Simulation summary

r2SCAN predicts that TmPtSn (space group P-62m, No. 189) has a Re(ε) at 633 nm of 5.0 and an ε2 at 633 nm of 22.

r2SCAN gives Y₄Ir₃Ge (space group Pmm2, No. 25) a Re(ε) at 633 nm of -2.0 and an ε2 at 633 nm of 25.

r2SCAN predicts that Ca₂ScPd₉ (space group P4/mmm, No. 123) has a Re(ε) at 633 nm of 4.3 and an ε2 at 633 nm of 22.

r2SCAN predicts that HoPtIn (space group P-62m, No. 189) has a Re(ε) at 633 nm of 4.7 and an ε2 at 633 nm of 18.

r2SCAN gives La3Co2Al3 (space group C2/m) a Re(ε) at 633 nm of 1.3 and an ε2 at 633 nm of 24.

r2SCAN gives Zr₃ZnIn (space group P2₁/m, No. 11) a Re(ε) at 633 nm of 2.5 and an ε2 at 633 nm of 20.

r2SCAN gives CaMgZn (space group P4/nmm, No. 129) a Re(ε) at 633 nm of -16 and an ε2 at 633 nm of 10.

r2SCAN gives PtSc6S4 (space group Cmcm) a Re(ε) at 633 nm of -4.5 and an ε2 at 633 nm of 10.

r2SCAN+rVV10 predicts that La2GaAs (space group Cmcm) has a Re(ε) at 633 nm of 8.3 and an ε2 at 633 nm of 12.

r2SCAN predicts that Rh₃ZnAl₂ (space group P4/mmm, No. 123) has a Re(ε) at 633 nm of 0.84 and an ε2 at 633 nm of 18.

r2SCAN gives Fe2NiAu (space group P4/mmm) a Re(ε) at 633 nm of -8.3 and an ε2 at 633 nm of 20.

r2SCAN predicts that BaPd₆As₂ (space group P4/mmm, No. 123) has a Re(ε) at 633 nm of -5.6 and an ε2 at 633 nm of 20.

r2SCAN predicts that Ta₄AlB (space group P4/mcc, No. 124) has a Re(ε) at 633 nm of 7.6 and an ε2 at 633 nm of 27.

r2SCAN predicts that BaSr₃Nb₄O₁₂ (space group P4/mmm, No. 123) has a Re(ε) at 633 nm of -1.5 and an ε2 at 633 nm of 0.31.

r2SCAN gives Ca₂Ag₃Ga₄Sn (space group P-4m2, No. 115) a Re(ε) at 633 nm of -1.8 and an ε2 at 633 nm of 16.

r2SCAN predicts that LaNi₃Cu₉ (space group C2/m, No. 12) has a Re(ε) at 633 nm of -6.1 and an ε2 at 633 nm of 20.